Calculated properties

monoclinic Mg4Cd2SSe2Te3 [Cm] / DFT-PBE / energy of mixing from Cd6SSe2Te3 and Mg6SSe2Te3 in the Cm structure: 11.04 meV/atom